DFT results

Within DFT (r2SCAN), Y3Si2 in P4/mbm, tetragonal is found to have an average Bader volume per Y atom of 19.6 Å³ and an average Bader volume per Si atom of 30.3 Å³.
Ta2NbV in P4/mmm, tetragonal was studied in DFT (r2SCAN), where its average Bader volume per Ta atom equals 19.1 Å³, its average Bader volume per Nb atom equals 17.1 Å³ and its average Bader volume per V atom equals 13.2 Å³.
Within r2SCAN+rVV10, LiGaSnSe4 in I-4, tetragonal is found to have an average Bader volume per Li atom of 3.8 Å³, an average Bader volume per Ga atom of 14.7 Å³, an average Bader volume per Sn atom of 21.2 Å³ and an average Bader volume per Se atom of 35.7 Å³.
La4Ge3Si in Pmm2 was studied in DFT (r2SCAN), where its average Bader volume per La atom equals 25.7 Å³, its average Bader volume per Ge atom equals 27.9 Å³ and its average Bader volume per Si atom equals 27.4 Å³.